Computed values

r2SCAN+rVV10 predicts that the etch step (*Ge)(*Si)(*SiF)GeF + F(g) → (*Si)(*SiF)GeF2 + *Ge• (F• breaking the Ge-Ge back bond) on Si0.5Ge0.5(100)-(2×1), with one F on each dimer atom (at a site where one Ge atom starts bonded to F at 1.74, Si at 2.40, Si at 2.47, Ge at 2.44 Å, 1.22 nm² cell) (remark: this method missed its lab check on barriers; no saddle was found; one random arrangement of the alloy; semilocal DFT tends to lower or remove radicals' barriers) has a barrier height measured from the initial state of the reaction path of 0.00 eV.

r2SCAN+rVV10 predicts that the reaction La-O + HBr → La-Br + H-O of one molecule with one La-O bond in LaAlO$_3$ in the amorphous state (at one 2.79 Å bond picked for a low transition state, with the attacked La bonded to 6 O, and the leaving O to 4 La at angles of 87°, 127° and 130° to the bond) (remark: this method missed its lab check on reaction energies; a learned potential made the glass; other bonds change too; the search is unsure in glasses with a metal; the molecule falls apart with no barrier; the attacked bond doesn't fully break) has a ΔG$_r$ (T = 25 °C, p$_i$ = 1 bar for every gas) of -0.42 eV, a ΔG$_r$ (T = 400 °C, p$_i$ = 1 bar for every gas) of 0.18 eV and a ΔG$_r$ (T = 900 °C, p$_i$ = 1 bar for every gas) of 0.97 eV.

rev-vdW-DF2 with HSE06 band edges predicts that Li on Al's site in InAl7N8 (space group Cm) (an ordered alloy, on the 2a site with 4 N neighbours at a mean 1.91 Å, with the pure elements as reservoirs) (remark: a lower state may be missing; not checked against measurements) has a ΔH$_f$ (E$_F$ = E$_{VBM}$ + E$_g$/2) of 4.07 eV and a lowest-formation-energy charge state at midgap of -2 e.

harmonic transition-state theory on optB88-vdW//rev-vdW-DF2 predicts that the reaction HCOOH* → COOH* + H* on Rh(211) precovered with 1.7 (EtCp) per nm² (1.78 nm² cell) (remark: the same calculation in rev-vdW-DF2 missed its lab check on clean surfaces' barriers) has a 200 °C forward rate constant, log10(k/s⁻¹) of 10.7, a 300 °C forward rate constant, log10(k/s⁻¹) of 11.0, a 400 °C forward rate constant, log10(k/s⁻¹) of 11.2 and a common logarithm of the rate constant of the back reaction in s⁻¹ per site, at 300 °C and unit coverages of 5.4.

HISS predicts that oxygen vacancy with incorporated chlorine near the interface between amorphous Al$_2$O$_3$ and the amorphous SiO$_2$ beneath it (1.2 Å into the amorphous Al2O3 from interface 1) (remark: one site in one model; includes a wider rearrangement of the stack; not checked against measurements) has a detachment energy of chlorine as a free atom, with the charge state staying at +1 of 4.32 eV, a detachment energy of chlorine as a free atom, with the charge state staying at 0 of 3.09 eV and an E$_b$(Cl) at E$_F$ = E$_C$ of a-Al$_2$O$_3$ (vs. free Cl atom, E$_b$ > 0 means bound) of 4.37 eV.

BEEF-vdW on rescaled rev-vdW-DF2 geometries gives migration of the C atom from a deeper site toward the Sc-terminated (010) surface of ScSi (axes c < a < b, 1.7 C atoms/nm², from its most stable site 2.15 to 4.3 Å deep to that up to 2.15 Å deep) (remark: not checked against measurements; run without spin, though it may be magnetic) an overall activation energy (no ZPE) of 1.53 eV.

r2SCAN+rVV10 gives the etch step (*Ge)GeH2(OH) + HF(g) → *GeH + GeH2F(OH)(g) (HF breaking the last Ge-Ge back bond) on Ge(111) with a monolayer of H (one on each outermost Ge atom) (1.25 nm² cell) a Ge-F distance at the transition state (a bond that the reaction forms) of 2.08 Å, a Ge-H distance at the transition state (a bond that the reaction forms) of 1.76 Å, a scissile F–H bond length in the transition structure of 1.32 angstrom, a scissile Ge–Ge bond length in the transition-state geometry of 2.89 angstrom and a TS imag. freq. (lower limit) of 905 cm^-1.

r2SCAN+rVV10 predicts that the ligand transfer F* + AlCl(CH3)2 → CH3* + AlFCl(CH3), which hands CH3 to a top Sc atom (originally bonded to 6 F) on ScF$_3$(100) (6-fold coordinated site) (1.62 nm² cell) (remark: this method missed its lab check on barriers; a higher saddle may lie on the way) has a barrier height measured from the initial state of the reaction path of 0.65 eV, an E$_{TS}$ − E$_{separated}$ reactants of -1.70 eV and a reverse barrier (from the adsorbed state) of 0.69 eV.

rev-vdW-DF2//r2SCAN+rVV10 gives the reaction Ga(C2H5)3(g) + H* → Ga(C2H5)2* + C2H6(g) (exchange with a surface group; the molecule's C atom bonds to the surface group's H atom, and the rest of the molecule stays on the surface) at a surface N adatom on H-terminated AlN(0001)-(2×2) with N adatoms (1.00 nm² cell) (remark: not checked against measurements) an adsorption energy prior to reaction, negative for binding of -1.03 eV, an overall reaction energy, from separated reactants to separated products of -1.13 eV, an energy of the adsorbed products relative to the separated reactants, before desorption of -1.46 eV and an energy needed to release the adsorbed product into the gas phase of 0.32 eV.

binary-encounter-Bethe (BEB) theory on G0W0 levels//ωB97X-D3(BJ) predicts that gaseous Rh(allyl)(CO) (name: (allyl)(carbonyl)rhodium) (remark: not checked against measurements) has a σ$_{ion}$ (total, electron impact, 50 eV) of 17.9 Å², a σ$_{ion}$ (total, electron impact, 70 eV) of 18.9 Å², a σ$_{ion}$ (total, electron impact, 100 eV) of 18.5 Å², a σ$_{ion}$ (total, electron impact, 200 eV) of 14.9 Å², a σ$_{ion}$ (total, electron impact, 500 eV) of 8.93 Å² and a σ$_{ion}$ (total, electron impact, 1000 eV) of 5.45 Å².

r²SCAN predicts that WC (space group P-6m2) (WC-type structure, under a constant hydrostatic pressure of 4 GPa, in tension along [0001], other stresses relaxed, stress and strain counted from the hydrostatic state) has an interatomic distance of the most elongated W-C neighbor pair at 0% strain in tension of 2.192 angstrom, an interatomic distance of the most elongated W-C neighbor pair at 1% strain in tension of 2.199 angstrom, an interatomic distance of the most elongated W-C neighbor pair at 2.5% strain in tension of 2.210 angstrom, an interatomic distance of the most elongated W-C neighbor pair at 5% strain in tension of 2.228 angstrom, an interatomic distance of the most elongated W-C neighbor pair at 7.5% strain in tension of 2.247 angstrom and an interatomic distance of the most elongated W-C neighbor pair at 10% strain in tension of 2.267 angstrom.

GGA-PBEsol predicts that intergranular diffusion of Fe in fcc Al along the (321)[$\bar{1}$11] symmetric tilt CSL boundary (Σ7) (remark: the same calculation in r2SCAN missed its lab check; metastable, as the host can rebuild around the defect) has an activation energy in the easiest direction minus the bulk value of -0.86 eV and a Q$_{gb}$ − Q$_v$ + E$_{seg}$ (minimum over directions, E$_{seg}$ < 0 for segregation) of -1.86 eV.

RPBE//rev-vdW-DF2 predicts that the CH$_2$CHCH$_2$* → CH$_2$CHCH* + H* elementary reaction on Si-terminated MnP-type RhSi ((011) facet, axes b < a < c) with an Cl precoverage of 6.3 per nm² (1.58 nm² cell) (remark: the barrier may be too low, as DFT didn't follow the whole path) has an intrinsic activation energy of the surface step, from the adsorbed reactant of 1.19 eV, a reverse activation energy relative to the separately adsorbed products of 1.17 eV and a TS energy shift, covered minus clean surface, gas-referenced of 1.56 eV.

r2SCAN+rVV10 on r2SCAN geometries predicts that one extra Ni atom in 7% F fluorosilicate glass (SiOF) (mean over cells' lowest sites) (remark: not checked against measurements; the glass is a bond-switching model) has a charge-state transition level (2+/1+) referenced to the VBM of 1.50 eV, a charge-state transition level (1+/0) referenced to the VBM of 4.16 eV and a charge-state transition level (0/1−) referenced to the VBM of 4.60 eV.

optB86b-vdW on r2SCAN geometries predicts that La diffusing by the vacancy mechanism in Ti$_2$AlN (space group P6$_3$/mmc) (on Al's site, paired with a vacancy of Al) (remark: not checked against measurements; activation energies built on it missed their lab check) has an activation energy for migration within the (001) plane of 1.13 eV and an E$_{saddle}$,max (solute hops) − E$_{min}$ (solute–vacancy pair) of 1.13 eV.

r2SCAN molecular dynamics gives the As recoil in aluminum arsenide (space group F$\bar{4}$3m) (bonded to 4 Al, 144-atom cell at 0 K, kicked along [0.75 0.4 1], 54° from pointing at a bonded neighbour, on a line that passes 1.4 Å from the As atom 3.8 Å ahead) a maximum PKA displacement at a recoil energy of 17.2 eV of 6.08 angstrom.

HSE predicts that near-interface V_O, monoclinic ZrO$_2$(001) on amorphous SiO$_2$ (0.8 Å into the monoclinic ZrO2 from interface 2, at a site bonded to 2 Zr) (remark: one site in one model) has a net spin moment of the cell at charge -1 of 1 Bohr magnetons, a shortest Zr···Zr separation across the vacancy, charge state -1 of 3.18 angstrom and a Hirshfeld spin on the main spin-bearing atom, Zr, q = -1 of 0.54 Bohr magnetons.

HSE06 on r2SCAN geometries predicts that an O atom (bonded to 2 In and 2 Zn; 3.25 Å from the defect) at an O vacancy (charge +2; the missing O was bonded to 2 In and 2 Zn; nearest metals In at 2.1 Å, In at 2.2 Å, Zn at 2.4 Å, Zn at 2.7 Å and Zn at 3.3 Å) in a-InZnO (In:Zn = 1:1) (remark: such values missed their lab check; a learned potential made the glass) has a ¹⁷O quadrupolar coupling constant C_Q of -2.35 MHz.

r2SCAN molecular dynamics predicts that a recoiling Al atom in AlSb (space group F-43m) (bonded to 4 Sb, 144-atom cell at 0 K, kicked along [0.27 -0.77 1], 48° from pointing at a bonded neighbour, on a line that passes 1.1 Å from the Al atom 4.2 Å ahead, one trajectory after a recoil of 9.95 eV) has a number of Al lattice sites left unoccupied of 1, a number of Sb lattice sites left unoccupied of 0.00, a residual misplaced atom count (interstitial, shifted or anti-site) of 1, a like-atom replacement count of 0.00 and a final PKA displacement of 5.2 angstrom.

r2SCAN+rVV10 predicts that one Kr atom in GeSe$_2$ in the amorphous state (at one cell's lowest site, centred 3.64 Å from the nearest atom of the undisturbed glass, closest contact Kr to Se 3.75 Å, at rest) (remark: a learned potential made the glass) has a Kr Bader charge of -0.02 e, a maximum host-atom displacement of 0.13 angstrom and a distortion energy of the glass matrix of 0.01 eV.

RPBE//rev-vdW-DF2 predicts that the reaction Si3H8* → SiH3SiHSiH3* + H* on Ni/Si-terminated NiSi(111) precovered with 0.6 iPr-dad per nm² (1.54 nm² cell, iPr-dad: 1,4-diisopropyl-1,4-diazabutadiene) (remark: not checked against measurements; an adsorbed state may be short-lived) has a ΔE of reaction with adsorbates at infinite separation of -1.29 eV.

PBEsol on HSE06 geometries predicts that Se substituting for N in beta-silicon nitride (charge -2, spin 1/2, on the N site with 3 Si at a mean 1.74 Å, about C1 symmetry, nucleus: Si with 4 N at 1.69 to 1.75 Å, 5.53 Å from the atom with the most spin) (remark: this charge is never the stable one; the isotropic part lacks core polarization) has a ²⁹Si isotropic hyperfine coupling constant of -22.7 MHz and a ²⁹Si dipolar hyperfine coupling T (A∥ = a$_{iso}$ + 2T) of -1.04 MHz.

r2SCAN on r2SCAN+rVV10 geometries gives intact adsorbed SO2 on Ru(0001), with a full layer of H in fcc hollows (coverage 0.99 per nm²) (remark: a bond of the surface opens) a work function after adsorption of 5.68 eV.

r²SCAN predicts that the complex formed by Be substituting for Ga and Zr substituting for Ga in beta-gallium oxide (in its lowest form at each charge) (remark: the supercell may bias an open shell's anisotropy; not checked against measurements) has a rate of change of the formation energy with equibiaxial tensile strain in (001), charge +1, Fermi level at the top of the valence band of -10 meV/% and a formation energy strain slope, uniaxial tension ∥ [100], q = +1, E$_F$ − E$_{VBM}$ = 0 of 0 meV/%.

rev-vdW-DF2 gives the reaction MoCp2Cl2* → MoCp2Cl* + Cl* on Mo(110) precovered with 3.4 C2H5 per nm² (1.75 nm² cell) a d(Mo–Cl) at the transition state for the bond being cleaved of 3.12 angstrom, a magnitude of the imaginary frequency at the transition state in the rigid-slab approximation of 26 cm^-1, a transition-state net Bader charge of the adsorbate of -1.75 e and an E$_{ZPE}$(TS) − E$_{ZPE}$(IS) of 0.00 eV.

ωB97X-D3(BJ) gives the product complex of the gas-phase protolysis RhCp(CO)2 + PH3 → Rh(PH2)(CO)2 + CpH (singlet) a Rh–C separation for the bond that undergoes scission in the reaction of 2.14 angstrom, a MBO(Rh–C) for the bond broken during the reaction of 2.21, a H–P separation for the bond that undergoes scission in the reaction of 2.70 angstrom, a MBO(H–P) for the bond broken during the reaction of 0.00, a Rh–P separation for the bond created by the reaction of 2.42 angstrom and a Mayer bond order of the new Rh–P bond made by the reaction of 0.84.

transition-state theory on HSE06-D3(BJ)//r2SCAN+rVV10 predicts that the reaction O-Ta(NtBu)(NMe2)2* + NH3 → O-Ta(NtBu)(NH2)(NMe2)* + HNMe2 (co-reactant's ligand exchange; following O-H* + Ta(NtBu)(NMe2)3 → O-Ta(NtBu)(NMe2)2* + HNMe2; the grafted Ta is bonded to one O of the surface) on α-cristobalite SiO2(101) with 4.9 single silanols per nm² (1.63 nm² cell) (remark: r2SCAN+rVV10 missed its lab check on barriers; a lower path may exist) has a common logarithm of the rate coefficient in s⁻¹ for reaction from the adsorbed state at T = 300 °C of 6.3 and a common logarithm of the rate coefficient in s⁻¹ for reaction from the adsorbed state at T = 400 °C of 7.3.

harmonic transition-state theory on r2SCAN+rVV10//rev-vdW-DF2 gives SiH$_3$CH$_3$* → SiH$_2$CH$_3$* + H* on the Si-terminated NbSi$_2$(10$\bar{1}$2) surface with 3.9 N(CH$_3$)$_2$/nm² preadsorbed (1.53 nm² cell) (remark: the same calculation in rev-vdW-DF2 missed its lab check on clean surfaces' barriers; an adsorbed state may be short-lived; the layer rearranges into a higher form than its reference, and a lower one may exist) a 200 °C forward rate constant, log10(k/s⁻¹) of 9.8, a 300 °C forward rate constant, log10(k/s⁻¹) of 9.9 and a 400 °C forward rate constant, log10(k/s⁻¹) of 10.1.

rev-vdW-DF2//r2SCAN+rVV10 gives the reaction H(g) + SiH3* → SiH2* + H2(g) (abstraction by a radical) at a surface Si atom on otherwise H-covered 4H-SiC(0001) (a neighbouring Si bears H, 0.98 nm² cell) (remark: not checked against measurements) an adsorption energy prior to reaction, negative for binding of 0.00 eV, an overall reaction energy, from separated reactants to separated products of -0.99 eV, an energy of the adsorbed products relative to the separated reactants, before desorption of -1.04 eV and an energy needed to release the adsorbed product into the gas phase of 0.05 eV.

HSE gives an O vacancy near the interface of HfO2/SiO2 on Si(001) (model 2) (2.0 Å into the amorphous HfO2 from interface 3, the second interface of SiO2 with HfO2, at a site bonded to 3 Hf) (remark: one site in one model; one charge is only metastable; the defect moves or rebonds away from this site; a nearby site is lower; a lower state of another sort isn't counted; a lower structure may be missing; this method missed its lab check; includes rebonding) a ΔQ (+2/+1) of 23.2 amu^½ Å.

rev-vdW-DF2 gives Si$_3$H$_8$ on the Si-terminated IrSi(011) surface (axes b < a < c) with a precoverage of 7.6 Cl per nm² (1.57 nm² cell) a net atoms-in-molecules (AIM) charge of the adsorbate of 0.02 e, a work function change upon adsorption, ΔΦ of -0.01 eV and a harmonic ν$_{max}$ of the adsorbate of 2168 cm^-1.

r²SCAN predicts that Al substituting for La in hexagonal lanthanum oxide (space group P$\bar{3}$m1) (charge -1, Cs but nearly C3v symmetry, local vibrational mode: the 2nd highest of 4) has a kinetic energy distribution (KED) fraction for the Al atom in the defect of 0.42, a fractional contribution to the mode's kinetic energy from the largest contributor of 3 oxygen atoms 1.79 Å from the defect's aluminum of 0.25, a fraction of the mode's kinetic energy on an O atom 1.79 Å from the defect's Al (2nd largest fraction among 3 such atoms) of 0.14, a KE(O)/KE(mode) for O at 1.79 Å from defect Al (3rd highest ratio of 3 such atoms) of 0.14 and a polar angle θ of the displacement relative to c (defect Al) of 90 °.